First-principles data

| Crystal | Symmetry | System | Method | Remark | Result |
|---|---|---|---|---|---|
| CsCuC2 | P4/mmm | - | HISS+SOC | - | calculated direct band gap 3.267 eV; G$_{H}$ 12.57 GPa; Young's modulus (Voigt–Reuss–Hill average) 32.77 GPa; second-order elastic constant C$_{11}$ 25.28 GPa; second-order elastic constant C$_{12}$ 13.57 GPa; second-order elastic constant C$_{13}$ 0.26 GPa |
| monoclinic B$_{5}$N$_{2}$P$_{2}$As | Cm, #8 | - | SevenNet-l3i5 (machine-learned potential) | doubtful: it relaxed to a cell whose proportions differ from the given one's by over 8% | Debye temperature from elastic constants 908.7 K |
| Al2Se5 | I4/m | +1% biaxial strain in the (001) plane, other dimensions held | PBEsol+D3(BJ)-ATM | - | lowest ω$_{opt}$(Γ) (< 0 if imaginary) 99.92 1/cm; mean electronic dielectric constant ε$_{∞}$ 10.90; long-wavelength index of refraction (isotropic average) 3.301; refractive index difference n$_{e}$ − n$_{o}$ -0.862 |
| trigonal Sb$_{3}$AlN$_{3}$P | P3m1, #156 | at the lattice parameters of In$_{3}$AlN$_{3}$P | HSE12 | - | mean density of states in a window of roughly ±0.2 eV centred on E$_{F}$ 0.233 states/eV per atom |